First-principles data

Compound & Space group & Case & Theory & Remark & Result \\
\hline
platinum impurity at the (11$\bar{2}$2)[1$\bar{1}$00] symmetric tilt boundary in hexagonal close-packed ruthenium & - & one solute per 0.95 nm² of GB, occupying the Ru site that is most compressed & r²SCAN & this method missed its lab check & impurity segregation energy with respect to the substitutional position in bulk Ru (negative = attractive) -0.01 eV \\
tetragonal (P42/nmc) phase of Hf$_{0.75}$Zr$_{0.25}$O$_{2}$ doped with Sr on 6.25% of cation sites, with 3.12% of the O sites vacant for charge compensation & - & fully relaxed Hf$_{23}$Zr$_{7}$Sr$_{2}$O$_{62}$ supercell, one special quasi-random structure & r²SCAN+rVV10 & this method missed its lab check; the tetragonal cell is distorted, and is tetragonal only on average & energy relative to the polar o-phase (Pca2_1) -17.1 meV per formula unit \\
aqueous half-reaction [Ir(NH3)3(H2O)3]⁴⁺ + e⁻ ⇌ [Ir(NH3)3(H2O)3]³⁺ & - & - & r²SCAN-D4/SMD//B3LYP-D4 with 12 explicit outer waters & the method's mean absolute error on like measurements is 0.30 V; a species often fell apart among outer waters & standard reduction potential on the SHE scale 1.77 V \\
chlorine-passivated (2×1) reconstruction of the germanium (001) surface, outside the reaction site & - & reaction AsH2C(CH3)3(g) → AsHC(CH3)3* + H* (dissociative adsorption) at the two atoms of one dimer (bare Ge and bare Ge), in-plane supercell area 2.56 nm² & HSE06-D3(BJ)//r²SCAN+rVV10 with a ωB97M-V cluster correction & not checked against measurements & E$_{ads}$ before reaction (negative = bound) -1.99 eV; reaction energy ΔE, separated reactants → product -2.00 eV \\
amorphous Ga-Zn oxide (Ga:Zn = 1:2) & - & Zn atom (with a share of the trapped electrons; neighbours O at 2.02, 2.06 and 2.10 Å; nearest metal Ga at 2.44 Å; 3.83 Å from the defect) at interstitial H (charge -1; as a hydroxyl; nearest metals Ga at 2.3 Å, Ga at 2.5 Å, Ga at 2.5 Å, Zn at 3.0 Å and Zn at 3.5 Å) & r²SCAN ΔSCF & not checked against measurements; a learned potential made the glass; metals trap two of the electrons, and in HSE06 such forms are almost never as stable as charge +1; without the cell's charged background, about 0.2 eV higher per unit of positive charge & Zn 2p chemical shift in binding energy, referenced to the average of all Zn sites in the defect-free film -0.32 eV \\
reaction SiF$_{3}$-OAl(OH)$_{2}$(H$_{2}$O) + H$_{3}$PO$_{4}$ (aqueous Si–O cleavage, Al silicate cluster model) & - & extra explicit waters: 3, etchant: 1 M, mechanism: associative & ωB97M-V/SMD//B3LYP-D4 & this method missed its lab check; the metal has fewer neighbors than in many solids, so may react far more easily than its film; the metal may hold too few waters; forms with a further bridge, which can be much lower, were left out & overall free-energy barrier ΔG‡ (25 °C, largest climb from the reactants or any earlier minimum) 42.5 kJ/mol; base-10 logarithm of the per-bond Eyring rate in s⁻¹ at 25 °C and an etchant concentration of 1 mol L⁻¹ 5.3 \\
Si(110) with a monolayer of hydrogen (one H bound to each top Si) & - & reaction Si-H* + Si2Cl6 → Si-Si(SiCl3)Cl2* + HCl (ligand exchange on a hydrogen-ended surface; SiCl3 = trichlorosilyl), A$_{cell}$ = 1.25 nm² & transition-state theory on HSE06-D3(BJ)//r²SCAN+rVV10 & not checked against measurements & log10 of the rate constant (s⁻¹) for reaction from the adsorbed state at 300 °C -8.6; log10 of the rate constant (s⁻¹) for reaction from the adsorbed state at 400 °C -5.4 \\
ZnSe & F$\bar{4}$3m & Cu interstitial at the perfect screw (0°) dislocation, 1/2⟨110⟩ Burgers vector, ⟨110⟩ line direction, most stable core configuration found, defect spacing 16.0 Å along the line & r²SCAN & not checked against measurements & charge transition level ε(+1/0) at the dislocation core, relative to the bulk VBM 1.54 eV; charge transition level ε(0/-1) at the dislocation core, relative to the bulk VBM 1.63 eV \\
ZnInGaO$_{4}$ & R3m & strontium on the gallium site (SrGa) & HSE & - & nearest-neighbour distance d$_{NN}$ of Sr (neighbour: O), charge +1 2.27 angstrom; off-center distance of the Sr dopant, charge state +1 0.37 angstrom \\
wurtzite AlN & - & technetium on the aluminum site (TcAl), charge -1, spin 5/2, about C3v symmetry, nucleus: Al with 4 N at 1.84 to 1.90 Å, 3.15 Å from the atom with the most spin, mean of 3 alike & r²SCAN on HSE06 geometries & - & ²⁷Al quadrupolar coupling constant -2.54 MHz; local spin population from Voronoi analysis 0.014 electrons \\
Si–Sn oxidation reaction between HO$_{2}$⁻ and the SiH$_{2}$(OH)–SnH$_{3}$ molecular cluster model of SiGeSn in aqueous solution & - & 3 additional explicit water molecules, 1 M etchant, stepwise oxidation & ωB97M-V/C-PCM//B3LYP-D4 & this method missed its lab check & G$_{rel}$ of the intermediate (adduct, 25 °C, separated reactants as reference) -30.2 kJ/mol; G$_{rel}$ of TS2 (Sn–O formation, Si–Sn and O–O scission, H-transfer, 25 °C, zero at isolated reactants) -2.6 kJ/mol \\
trimethylchlorosilane (TMCS) on a bare (100)-oriented ZrN substrate & - & not dissociated, surface concentration 0.73E14 cm-2 & r²SCAN+rVV10 & the program warned about an electronic state; at best metastable, as a reacted form is lower in r2SCAN+rVV10 & shortest Cl-Zr bond length between adsorbate and surface 2.88 angstrom; largest change in Si-Cl bond length on adsorption 0.034 angstrom \\
gaseous SbMe2(NHMe) & - & name: dimethyl(methylamido)antimony & binary-encounter-Bethe (BEB) theory on G0W0 levels//ωB97X-D3(BJ) & not checked against measurements & peak position of the electron-impact ionization cross section 67 eV \\
the reaction Hf(N(CH3)2)3(NH)* → Hf(N(CH3)2)3N* + H* on Hf/N-terminated HfN(100) & - & - & r²SCAN+rVV10//rev-vdW-DF2 & the same calculation in rev-vdW-DF2 missed its lab check & activation barrier relative to the adsorbed reactant 1.64 eV \\
beta-Si$_{3}$N$_{4}$ & - & strontium on the silicon site (SrSi), q = -2, Sr relaxed into a vacancy–Sr_i-like complex, phonon–electron scattering omitted, n$_{def}$ = 1 × 10^20 cm^-3, directional avg. & r²SCAN + T-matrix and Boltzmann transport & this method missed its lab check on dopants that give free carriers; the defect's scattering is probably a little low; this method makes the pure crystal's conductivity far too high & extra thermal resistivity at T = 300 K 11 m K/kW \\
gaseous NiH2 & - & - & r²SCAN-D4//ωB97X-D3(BJ) & a ground state's spin is unsure & singlet energy relative to the triplet -6.2 kJ/mol \\